Formula	Symmetry	Functional	Remark	Magnetic moment per atom [μB/atom]
Ga₂Mn₆Sn₄Th	#191	r²SCAN	the magnetic order is undecided	1.6